{"compound": "a-InGaZnO4", "system": "O atom (bonded to 1 In, 2 Ga and 1 Zn; 3.66 Å from the defect) at interstitial H (charge -1; as a hydroxyl; nearest metals Ga at 2.2 Å, Zn at 2.3 Å, Ga at 2.7 Å, Ga at 2.7 Å and In at 3.0 Å)", "method": "HSE06 on r2SCAN geometries", "remark": "such values missed their lab check; a learned potential made the glass; metals trap two of the electrons, and in HSE06 such forms are almost never as stable as charge +1", "quadrupole coupling C_Q of ¹⁷O [MHz]": 2.84}